Computed values

When Mo₂IrAg₂Pt₃ in Pmm2 is calculated with DFT (PBEsol), the N(E) within ~0.2 eV of EF is 0.926 states/eV per atom, the Hill shear modulus is 81.88 GPa, the E_VRH is 222.1 GPa, the ν_VRH is 0.356, the longitudinal acoustic velocity (polycrystalline average) is 4.754 km s⁻¹ and the shear sound speed (polycrystalline) is 2.246 km s⁻¹.

We ran hybrid DFT (HSE06) on Ti₂Mo in C2/m (remark: doubtful: it includes the strain energy of another functional's geometry) and found that its heat of formation is -0.1 eV atom⁻¹.